Computed values

HfTiN (Pmn2₁, #31) by optB86b-vdW -> DOS near EF (about ±0.4 eV) 0.508 states/eV per atom